platinum atom replacing molybdenum in a free-standing 2H-MoS2 monolayer; rev-vdW-DF2 (remark: such values missed their lab check); (−/0) acceptor level above the valence band 1.35 eV; (−/0) acceptor level below the conduction band 0.38 eV
ZnTe (F-43m, #216), substitutional chlorine impurity at the tellurium site (ClTe), net spin 1 μB at charge 0 and 0 μB at charge -1; DD-r²SCAN (remark: one charge is never the lowest (negative U)); (−/0) acceptor level above the valence band 1.33 eV; (−/0) acceptor level below the conduction band 1.16 eV
hexagonal GaN, complex of hydrogen in an interstitial position and a substitutional tin impurity at the gallium site (H_i–Sn_Ga), net spin 1 μB at charge +1 and 0 μB at charge 0, in a metastable form at charge +1; DD-r²SCAN (remark: one charge is never the lowest (negative U)); (0/+) donor level above the valence band 1.36 eV; (0/+) donor level below the conduction band 2.34 eV
interstitially incorporated Ge in amorphous La2O3, mean over cells' lowest sites; PBEsol on r²SCAN geometries (remark: not checked against measurements; a learned potential made the glass; this method may prefer other sites); (2+/4+) transition level above the valence band 1.35 eV
wurtzite AlN, complex of hydrogen in an interstitial position and a substitutional zinc impurity at the aluminum site (H_i–Zn_Al), net spin 1 μB at charge +1 and 0 μB at charge 0; DD-r²SCAN; (0/+) donor level above the valence band 0.53 eV; (0/+) donor level below the conduction band 6.12 eV
CuAu-ordered AlGaAs2, substitutional nickel impurity at the aluminum site (NiAl), an ordered alloy; r²SCAN with HSE06 band edges (remark: less sure for a partly filled d or f shell; this method missed its lab check); (−/0) acceptor level above the valence band 0.69 eV; (−/0) acceptor level below the conduction band 1.16 eV
interstitially incorporated Ga in amorphous Al3O3N, mean over cells' lowest sites; r²SCAN+rVV10 on r²SCAN geometries (remark: not checked against measurements; a learned potential made the glass; charge or spin leaves the guest in some cells); (0/+) donor level above the valence band 3.40 eV
tetragonal rutile SnO2, substitutional zinc impurity at the tin site (ZnSn), net spin 1 μB at charge -1 and 0 μB at charge -2; DD-r²SCAN; (2−/−) double acceptor level above the valence band 1.92 eV; (2−/−) double acceptor level below the conduction band 2.07 eV